Simulation summary

optB88-vdW gives ordered V₂Se₀.₇₅S₀.₂₅ in No. 107 (remark: doubtful: it includes the strain energy of another functional's geometry) an enthalpy of mixing ΔH_mix from the P4/nmm end members V₂S and V₂Se of -0.539 meV per atom.